Calculated properties

1. V₂PdC (P6₃/mmc): DFT (r2SCAN) modulus of the palladium nuclear quadrupole coupling e²Qq/h 47.5 MHz, highest NQR transition frequency for Pd 14.3 MHz, principal EFG component V_zz at the C site 0.06 ×10²¹ V/m², C-site field-gradient asymmetry parameter 0.00
2. h-YFeO₃ (P6₃cm): r²SCAN+U shifted to the HSE06 gap lowest photon energy with direct absorption coefficient α_dir ≥ 1 μm⁻¹ 3.06 eV, theoretical offset of the absorption onset above the band gap 0.01 eV, lowest photon energy with direct absorption coefficient α_dir ≥ 10 μm⁻¹ 3.14 eV, absorption coefficient at 589 nm from direct transitions 0.00 per μm, ideal solar cell efficiency for a 0.5 μm thick absorber with direct absorption only 3.8 %